DFT results

crystal & space group & system & theory & remark & result \\
\hline
abstraction reaction BCl$_3$ + SiCl$_3$ → BCl$_2$ + SiCl$_4$ in the gas phase & - & - & PBE0-D3(BJ)//ωB97X-D3(BJ) & - & 298 K reaction enthalpy 44.0 kJ mol⁻¹ \\
cubic Y2O3 & Ia-3 & vacancy of O, in its lowest form at each charge & DFT (r2SCAN) & not checked against measurements & transition level ε(+2/+1) measured from the VBM 2.27 eV; linear pressure coefficient of ε(+2/+1) − E$_{VBM}$ -15 meV/GPa; pressure derivative of the (+2/+1) level depth below the conduction-band minimum 42 meV/GPa \\
amorphous phase of CaMgSi$_2$O$_6$ & - & reaction Ca-O + H2O → Ca-OH + H-O of one molecule with one Ca-O bond, at one 2.45 Å bond picked for a low transition state and for a low product, with the attacked Ca bonded to 5 O, and the leaving O to 1 Si, 1 Mg and 1 Ca at angles of 98° and 137° to the bond & rev-vdW-DF2 on r2SCAN+rVV10 geometries & not checked against measurements; a learned potential made the glass; other bonds change too; the search is unsure in glasses with a metal & pre-reaction complex (PRC) formation energy from the free gas molecule and the empty glass host -0.48 eV \\
gas-phase dissociation GaH2(NMe3)⁻ → GaH2⁻ + NMe3 & - & - & ωB97M-V//ωB97X-D3(BJ) & not checked against measurements & ΔE$_{diss}$(0 K) 0.27 eV \\
zinc-blende SiGe & F-43m & vacancy of Si next to interstitial F, an ordered alloy, net spin 0 μB at charge +1 and 1 μB at charge 0 & HSE06 + one-dimensional multiphonon theory & the same atoms are lower as another defect; the carrier changes its orbital on the way; such values missed their lab check badly, and real capture can be far faster & direct MPE hole capture cross section at 300 K (initial charge 0) 6.3e-15 cm²; direct MPE hole capture cross section at 150 K (initial charge 0) 3e-15 cm²; direct MPE hole capture cross section at 450 K (initial charge 0) 7.3e-15 cm²; hole trapping coefficient at 300 K via direct multiphonon emission, trap charge state 0 prior to capture 1.1e-07 cm³/s; E$_a$ of the hole-capture cross-section σ$_p$(T) around 300 K (initial charge state q = 0) 0.02 eV \\
amorphous indium gallium oxide with an atomic In:Ga ratio of 2:1 & - & In atom (bonded to 6 O; to 7 O without the defect; 2.39 Å from the defect) at an O vacancy (charge +2; the missing O was bonded to 3 In and 1 Ga; nearest metals Ga at 2.1 Å, In at 2.4 Å, In at 2.6 Å, Ga at 3.2 Å and In at 3.3 Å) & HSE06 on r2SCAN geometries & such values missed their lab check, which had only other elements; a learned potential made the glass & ¹¹⁵In quadrupolar coupling constant C_Q 213 MHz \\
gaseous CH2(SiCl3)2 & - & name: bis(trichlorosilyl)methane & binary-encounter-Bethe (BEB) theory on Hartree-Fock orbitals with an ωB97M-V threshold & not checked against measurements & Maxwell-averaged electron ionisation rate coefficient ⟨σv⟩ at T$_e$ = 2 eV 2.5e-16 m³/s; Maxwell-averaged electron ionisation rate coefficient ⟨σv⟩ at T$_e$ = 3 eV 3e-15 m³/s; Maxwell-averaged electron ionisation rate coefficient ⟨σv⟩ at T$_e$ = 5 eV 2.5e-14 m³/s; Maxwell-averaged electron ionisation rate coefficient ⟨σv⟩ at T$_e$ = 10 eV 1.5e-13 m³/s \\
amorphous Ga-Zn oxide (Ga:Zn = 1:5) & - & 11 non-hydroxyl O atoms (those within 4 Å of the defect) at interstitial H (charge +1; as a hydroxyl; nearest metals Zn at 2.3 Å, Zn at 2.4 Å, Zn at 2.5 Å, Zn at 2.7 Å and Zn at 2.7 Å) & DFT (r2SCAN) & not checked against measurements; a learned potential made the glass; includes a lasting rearrangement of the glass; without the cell's charged background, about 0.2 eV higher per unit of positive charge & average O 1s XPS binding-energy shift (initial-state approximation, referenced to the same atoms without the defect) -0.10 eV \\
gas-phase reaction GeCl2(OH)2 → GeCl(OH)2 + Cl & - & - & a collision-limit estimate on r2SCAN-D4//PBE0-D3(BJ) & not checked against measurements & log10 of the upper limit to the high-pressure-limit rate constant (s⁻¹) at 200 °C -24.8; log10 of the upper limit to the high-pressure-limit rate constant (s⁻¹) at 300 °C -17.5; log10 of the upper limit to the high-pressure-limit rate constant (s⁻¹) at 400 °C -12.4 \\
silicon at the coincidence-lattice interface between the (001) faces of Mo and TiN & - & areal solute density 1/0.79 nm⁻², commensurate 8:9 surface cells, θ = 45°, ε(TiN) = -0.7%, -0.7% & DFT-PBEsol & the same calculation in r2SCAN missed its lab check; an idealized interface, with no sites tried inside the TiN & effect of solute on work of separation, per solute atom, Rice-Wang (positive = cohesion-enhancing, negative = embrittling), Mo-side fracture surface carrying the solute -0.04 eV \\
the aqueous conversion of [Co(C6H4O2)(OH)(H2O)]⁻ (distorted tetrahedral, quartet, ligand bound by 2 phenolic O) to [Co(C6H5O2)(OH)2(H2O)]⁻ (tetrahedral, quartet, ligand bound by 1 phenolic O, protonated at phenolic O) & - & balanced by liquid water; ligand, in any protonation state: catecholate & r2SCAN-D4/SMD//B3LYP-D4 with no outer waters & not checked against measurements & change in standard Gibbs free energy at 25 °C 27.7 kJ mol⁻¹ \\
Ru_Mo with an adjacent S vacancy in freestanding single-layer 2H-MoS$_2$ & - & - & hybrid DFT (HSE06) & may be a broken-symmetry spin state; such sites, shapes and spins missed their lab check & net spin polarization N_↑ − N_↓ in the 0 charge state 0.0 μB \\